DFT results

monoclinic ZnGaInO₄ (P2/m), Li_Zn-W_In, Ga and Zn ordered in rows, charge 0, spin 1, on the In site with 6 O at a mean 2.19 Å, about C1 symmetry, nucleus: W with 6 O at 1.98 to 2.13 Å, part of the defect and with the most spin / PBEsol on HSE06 geometries (remark: transition-metal guests' couplings missed their lab check; sensitive to the k-mesh; rough, as it's sensitive to the k-mesh; the orbital term is left out, and may be large; the isotropic part lacks core polarization) / dipolar hyperfine constant T(¹⁸³W) (A∥ = A_iso + 2T): 14.9 MHz
diamond-cubic Ge (Fd3̄m), W_Ge, at the measured lattice, charge -1, spin 1/2, about D2d symmetry, nucleus: W with 4 Ge at 2.44 to 2.45 Å, part of the defect and with the most spin / DD-PBE0 on HSE06 geometries (remark: transition-metal guests' couplings missed their lab check; the orbital term is left out, and may be large; the isotropic part lacks core polarization) / dipolar hyperfine constant T(¹⁸³W) (A∥ = A_iso + 2T): 18.1 MHz
β-Ga₂O₃ (C2/m), W_Ga, charge 0, spin 3/2, on the Ga site with 6 O at a mean 2.00 Å, about Cs symmetry, nucleus: W with 6 O at 2.07 to 2.14 Å, part of the defect and with the most spin / r²SCAN on HSE06 geometries (remark: transition-metal guests' couplings missed their lab check; the orbital term is left out, and may be large; the isotropic part lacks core polarization; in a test radical the isotropic part was over 25% off the all-electron value) / dipolar hyperfine constant T(¹⁸³W) (A∥ = A_iso + 2T): 0.92 MHz
ordered Hf₀.₅Zr₀.₅O₂ (Pc), Al_Zr-W_Hf, polar orthorhombic phase, Hf and Zr in alternate (001) planes, charge -3, spin 1, about C1 symmetry, nucleus: W with 6 O at 2.09 to 2.26 Å and 1 Zr at 2.77 Å, part of the defect and with the most spin / DD-PBE0 on HSE06 geometries (remark: transition-metal guests' couplings missed their lab check; the orbital term is left out, and may be large; the isotropic part lacks core polarization) / dipolar hyperfine constant T(¹⁸³W) (A∥ = A_iso + 2T): 6.53 MHz